Computed values

At the PET-MAD level, orthorhombic GaNiY(1 0 1) (space group Pnma) shows an adsorption energy of intact CO from a machine-learned potential, with geometries optimized by the same potential of -2.23 eV.